Computed values

With PBEsol + Landauer transport, we obtain for Ag at the Σ3 (111)[1-10] symmetric tilt grain boundary in bcc W (substituting for W, 5.75 solute atoms per nm²) (remark: the same calculation in r2SCAN missed its lab check on pure metals' clean boundaries; may not be converged) an added area-specific resistance vs. the undoped boundary of 0.29 fΩ m², an area-specific resistance of 1.70 fΩ m², a mean probability of electron backscattering at the interface of 61.3 % and a Landauer G/A of 0.3601 ×10¹⁵ S/m².
Calculations on Mg at the Σ3 (112) symmetric tilt boundary with a [1-10] tilt axis in fcc iridium (substituting for Ir, 5.52 solute atoms per nm²) with LAK + Landauer transport (remark: the same calculation in r2SCAN missed its lab check on pure metals' clean boundaries; may not be converged) yield an added area-specific resistance vs. the undoped boundary of 0.533 fΩ m², an area-specific resistance of 1.14 fΩ m², a mean probability of electron backscattering at the interface of 69.1 % and a Landauer G/A of 0.6085 ×10¹⁵ S/m².
Calculations on W at the Σ3 (112) symmetric tilt boundary with a [1-10] tilt axis in fcc copper (substituting for Cu, 3.19 solute atoms per nm²) with PBEsol + Landauer transport (remark: the same calculation in r2SCAN missed its lab check on pure metals' clean boundaries; may not be converged) yield an added area-specific resistance vs. the undoped boundary of 1.02 fΩ m², an area-specific resistance of 1.12 fΩ m², a mean probability of electron backscattering at the interface of 55.9 % and a Landauer G/A of 0.4981 ×10¹⁵ S/m².